Calculated properties

Task: estimate the HISS result for interstitial O in amorphous InGaZnO4 of low density (4.75 g/cm³) (at a site where it rests at charge 0 as a peroxide ion, with O bonded to Zn at 1.92 Å, In at 2.20 Å, and O bonded to In at 2.14 Å, In at 2.31 Å) (remark: a learned potential made the glass; not checked against measurements, and a related check on crystals missed; one site in one model; includes a lasting rearrangement of the glass).
Answer: (0/2−) defect level below the bottom of the conduction band 1.03 eV and (0/2−) defect level above the top of the valence band 2.61 eV